When the (100) surface of tetragonal WO3 (P4/ncc) (5.3 Å film) is calculated with LDA, the VBM depth below vacuum is 8.46 eV.
We ran GGA-PBEsol on a (100)-oriented film of ThAgPO (approximately 8 Å thick, indexed in the ordered unit cell, with Zr on the outermost Th sites) and found that its conduction band minimum below the vacuum level is 3.79 eV.
We ran HSE06@PBE on the (11-20) surface of ordered Ga₀.₅Al₀.₅P (P3m1) (5.7 Å thick) and found that its conduction band minimum below the vacuum level is 4.32 eV.
When a 2D form of Pb₃GeSSe₂Te is calculated with HSE06@PBE (remark: doubtful), the VBM depth below vacuum is 4.87 eV.